{"formula": "GaN–Si0.9Lu0.1O1.95 interface", "xc": "dielectric-dependent PBE0", "remark": "a learned potential made the glass", "calculated Eg (insulator) [eV]": 8.907}
{"formula": "Cr (100) [Im-3m]/CuAlO2 (01-12) [R-3m]", "xc": "r²SCAN+rVV10 with HSE06 band edges", "remark": "this method failed a lab check: a barrier's change between two metals on one substrate", "Schottky barrier to the conduction band [eV]": 0.99, "Schottky barrier to the valence band [eV]": 2.50}
{"formula": "C49-TiSi2/Si (111) contact, with O segregated at the interface", "xc": "r2SCAN meta-GGA", "γ_int [J/m²]": 0.39}
{"formula": "Sb2S3 (101) [Pnma] grown on RbErS2 (10-11) [R-3m]", "xc": "r²SCAN+rVV10 with HSE06 band edges", "remark": "4f levels left out", "VBO (Sb2S3 − RbErS2) [eV]": 0.23, "CBO (Sb2S3 − RbErS2) [eV]": -1.15}
{"formula": "ZnxCd1−xTe (x = 0.5)/ZnxMg1−xTe (x = 0.4375) heterojunction, coherently strained to (001)-oriented CdSe0.1875Te0.8125", "xc": "HSE06 with spin–orbit coupling", "CBO (Zn0.4375Mg0.5625Te − Zn0.5Cd0.5Te) [eV]": 0.513, "VBO (Zn0.5Cd0.5Te − Zn0.4375Mg0.5625Te) [eV]": 0.375, "calculated band gap Eg of Zn0.5Cd0.5Te [eV]": 1.418, "calculated band gap Eg of Zn0.4375Mg0.5625Te [eV]": 2.306}
{"formula": "P4/mmm MnPt(110) on Cmcm La3TaO7(100)", "xc": "r²SCAN+rVV10", "minimum atom–atom distance between film and substrate [Å]": 1.94, "dipole-induced potential shift at the interface [eV]": 3.35}
{"formula": "Nb3Au/4H-SiC (000-1) contact", "xc": "r2SCAN meta-GGA", "γ_int [J/m²]": 1.55}
{"formula": "single-layer ZrS3/HfTe2 interface", "xc": "r²SCAN+rVV10", "unrelaxed separation energy per unit area [J/m²]": 0.254, "sheet-to-surface distance [Å]": 3.511, "contact work function [eV]": 4.853, "ΔE_vac on adding the sheet [eV]": 0.041}